Within r²SCAN+rVV10, Ba4SrS5 (Immm) is found to have a Pugh ratio (K/G) of 1.71, a longitudinal sound velocity vL of 4.50 km s⁻¹, a shear-wave speed cs of 2.58 km s⁻¹, an average elastic wave velocity vm of 2.86 km s⁻¹, a θ_Debye of 270 K and a κ_min of 0.54 W m⁻¹ K⁻¹.
Within r²SCAN+U, tetragonal MoO6ScSn (P4_2nm, tetragonal) is found to have a Pugh ratio (K/G) of 2.15, a longitudinal sound velocity vL of 7.88 km s⁻¹, a shear-wave speed cs of 4.22 km s⁻¹, an average elastic wave velocity vm of 4.72 km s⁻¹, a θ_Debye of 617 K and a κ_min of 1.8 W m⁻¹ K⁻¹.
Within r²SCAN+rVV10, monoclinic C6H5BrN2O (P2_1/c, monoclinic) is found to have a Pugh ratio (K/G) of 3.50, a longitudinal sound velocity vL of 3.02 km s⁻¹, a shear-wave speed cs of 1.37 km s⁻¹, an average elastic wave velocity vm of 1.55 km s⁻¹, a θ_Debye of 206 K and a κ_min of 0.64 W m⁻¹ K⁻¹.
orthorhombic La3RhSi2 (Pnma, orthorhombic) was studied in r²SCAN (remark: metallic, and in good metals electrons carry most of the heat), where its Pugh ratio (K/G) equals 2.36, its longitudinal sound velocity vL equals 3.93 km s⁻¹, its shear-wave speed cs equals 2.05 km s⁻¹, its average elastic wave velocity vm equals 2.29 km s⁻¹, its θ_Debye equals 230 K and its κ_min equals 0.51 W m⁻¹ K⁻¹.